DFT results

Crystal & Symmetry & System & expt. & Functional & Remark & Result \\
\hline
cubic K3Sb & - & - & density = 2.59 g/cm³ (cubic, BiF3 type, X-ray density) & r²SCAN+rVV10 & - & density 2.70 g/cm³; energy above competing phases -65 meV/atom; cohesive energy 1.94 eV/atom \\
NaPdH3 & Pm-3m & - & - & PBEsol with the coupling to phonons & - & Sommerfeld coefficient γ 1.83 mJ/(mol K²) \\
ScPtZn & Cmcm & - & - & DFT (PBEsol) & - & product of λ and the phonons' mean square energy 96 meV²; logarithmic mean energy of the phonons that couple 14.5 meV; thermodynamic critical field at 0 K 0 mT \\
InTiO3 & P-31m & - & - & r2SCAN meta-GGA & - & mean electron effective mass 1.33 electron masses \\
K4Ba2Sb2O & I4/mmm & - & - & r2SCAN meta-GGA & without LO-TO splitting & highest zone-center phonon frequency 309 cm⁻¹ \\
LiTlSb2 & Pmmm & - & - & r²SCAN+rVV10, from the optical spectrum & - & plasma energy of the free electrons 6.00 eV \\
FrLaO2 & P63/mmc & - & - & HSE06 with spin-orbit coupling & - & theoretical band gap 4.03 eV \\
SiBrCl & P21/m & temperature: 300, carriers: holes, doping: 19 & - & derived from HSE06 and from r²SCAN's bands with HSE06's correction to the gap (with spin-orbit coupling) & - & theoretical band gap with spin-orbit coupling 2.65 eV \\
TaNbSn & Cmcm & - & - & PBEsol, quasi-harmonic to first order & - & mean linear thermal expansion at 300 K by PBEsol 7.1 10⁻⁶/K; mean linear thermal expansion from 300 to 1000 K by PBEsol 7.4 10⁻⁶/K; mean Grüneisen parameter at 300 K by PBEsol 1.69; thermal pressure coefficient at 300 K by PBEsol 3.62 MPa/K \\
Rb3AgPdO4 & Cmcm & - & - & r2SCAN meta-GGA & - & net magnetic moment 0.00 μB per atom \\
Nb3TeBr7 & P3m1 & - & - & r²SCAN+rVV10 & - & formation energy -1.08 eV per atom \\
Ag2CuAsS4 & Pmn21 & - & - & r2SCAN meta-GGA & - & bulk modulus 62 GPa; shear modulus 19 GPa; Young's modulus 52 GPa \\
β-SrBr2 & Fm-3m & - & - & DD-r²SCANH with spin-orbit coupling & - & excess of the least direct gap over the band gap by DD-r2SCANH 0.21 eV \\
W2MoMn3B4 & Amm2 & - & - & r²SCAN, from the Fermi surface & - & mean plasma frequency 2.24 eV \\
SbOF3 & P-1 & - & - & r²SCAN+rVV10 & - & net magnetic moment 0.00 μB per atom \\
PbTeO3 & P21/m & - & PbTeO3 (cubic): density = 7.39 g/cm³ (directly measured density) & rev-vdW-DF2 & - & density 7.38 g/cm³; energy above competing phases 33 meV/atom \\
Sc2CCl & P63/mmc & - & - & r²SCAN+rVV10 & - & formation energy -1.45 eV per atom \\
AuBTe2 & Ibam & - & - & r²SCAN+D4 & - & volume 24.4 Å³ per atom \\
CaPdZn & Pnma & - & - & r²SCAN, from the optical spectrum & - & plasma energy of the free electrons 4.91 eV \\
K2Sn2O3 & I213 & - & - & r²SCAN+rVV10 & - & theoretical Kane energy of the transition across the least direct gap 3.79 eV \\
(NO2)NO2Cl2F4 & Pm & - & - & r²SCAN+D4 & - & density 2.00 g/cm³ \\
AgAuBr4 & I4/mcm & - & - & r²SCAN+rVV10 & - & density 6.41 g/cm³; energy above competing phases 61 meV/atom; cohesive energy 2.38 eV/atom \\
YbCl2 & Fm-3m & - & - & r2SCAN meta-GGA & - & electronic permittivity by r2SCAN 3.79 \\
AgTmGe2Se4 & Cm & - & - & r²SCAN+rVV10 & - & volume 23.2 Å³ per atom \\